Simulation summary

1. Co_6 on clean Si(100)-p(2×2) with buckled dimers, most stable structure located, not reacted with the substrate: HSE06+D3(BJ)//r2SCAN+rVV10 (remark: the same calculation in r2SCAN+rVV10 missed its lab check; an atom lies within the surface; a larger cell may hold a lower, longer shape; rests on an intact structure that is metastable against reacting with the surface; the program warned about an electronic state) −E_form per atom of the adsorbed cluster, relative to isolated adatoms (positive = stable) 1.05 eV, E_bind per atom, free-atom reference (positive = stable) 3.12 eV, fragmentation energy into adsorbed clusters of 4 and 2 atoms 0.87 eV
2. W_5 supported on α-cristobalite SiO2(101) at a surface NH2 coverage of 4.9 nm⁻², most stable structure located, not reacted with the substrate: r2SCAN+rVV10 (remark: this method missed its lab check; may include a change of the surface itself; rests on an intact structure that is metastable against reacting with the surface; the surface is metastable, as it has a lower form) −E_form per atom of the adsorbed cluster, relative to isolated adatoms (positive = stable) 3.62 eV, detachment energy of one atom to an isolated adatom 5.05 eV, ΔE per atom relative to bulk metal 3.80 eV, E_bind per atom, free-atom reference (positive = stable) 4.56 eV, fragmentation energy into adsorbed clusters of 3 and 2 atoms 6.37 eV
3. Sb_6 on TiN(111) whose next N layer is fully replaced by NH, most stable structure located, not reacted with the substrate: PBEsol (remark: the same calculation in r2SCAN+rVV10 missed its lab check; an idealized termination) −E_form per atom of the adsorbed cluster, relative to isolated adatoms (positive = stable) 2.31 eV, detachment energy of one atom to an isolated adatom 2.68 eV, E_bind per atom, free-atom reference (positive = stable) 2.67 eV, fragmentation energy into adsorbed clusters of 4 and 2 atoms 1.34 eV, fragmentation energy into adsorbed clusters of 3 and 3 atoms 2.29 eV